transition-state theory on r2SCAN+rVV10 run on amorphous SiO2 with 4.1 OH/nm², reaction [C5H9O2]* + Ru(tmm)(CO)3 → [C5H9O2]Ru(tmm)(CO)2* + CO (Ru(tmm)(CO)3 = tricarbonyl(trimethylenemethane)ruthenium) at a full inhibitor layer of pivalic acid (bound by tBuCOOH + OH* → C5H9O2* + H2O; 2.8 per nm²), less one molecule per cell,, in-plane cell area 1.45 nm², pressure of the gas 10 Pa (remark: not checked against measurements; an unconfirmed saddle; one patch of a glass that a learned potential made; the slab has a lower form; with estimated vibrations) finished: Arrhenius activation energy for reaction from the adsorbed state (250 °C) = 1.78 eV, log10 of the first-order pre-exponential factor for reaction of the adsorbed species in s⁻¹ at 250 °C = 12.8, decadic logarithm of the rate coefficient in s⁻¹ for reaction out of the adsorbed state at 250 °C = -4.4, log10(k_rev/s⁻¹) at 250 °C = 10.7, log10 of the reactive uptake coefficient at 250 °C = -16.1